DFT results

Compound  System  Functional  Result
the reaction AlH(CH3)2Cl* + Ti(CH3)Cl2* → Ti(CH3)2Cl2* + AlH(CH3)Cl* on Al-terminated Al3Ti(110)  -  rev-vdW-DF2  TS Al···C distance (bond cleavage) 2.20 angstrom; dTS(C-Ti), forming bond 3.08 angstrom; magnitude of the TS imaginary frequency with the slab atoms held fixed 113 cm^-1; Q_ads^TS (Bader, net) -2.61 e; zero-point energy correction to the forward activation energy -0.01 eV
the reaction Al(C2H5)3* → Al(C2H5)2* + C2H5* on Al/Sc-terminated Al3Sc(111) precovered with 16.4 Al per nm²  1.16 nm² cell  rev-vdW-DF2  TS Al···C distance (bond cleavage) 2.82 angstrom; magnitude of the TS imaginary frequency with the slab atoms held fixed 59 cm^-1; zero-point energy correction to the forward activation energy -0.01 eV
the reaction AlCpCl2* → AlCl2* + (Cp)* on Al/Ni-terminated NiAl(110)  -  rev-vdW-DF2  TS Al···C distance (bond cleavage) 2.75 angstrom; magnitude of the TS imaginary frequency with the slab atoms held fixed 44 cm^-1; Q_ads^TS (Bader, net) -0.60 e; zero-point energy correction to the forward activation energy -0.04 eV
reaction Al(C2H5)* → Al* + C2H5* on Al-terminated γ-TiAl(110)  -  rev-vdW-DF2  TS Al···C distance (bond cleavage) 2.77 angstrom; magnitude of the TS imaginary frequency with the slab atoms held fixed 97 cm^-1; Q_ads^TS (Bader, net) -0.92 e; zero-point energy correction to the forward activation energy -0.05 eV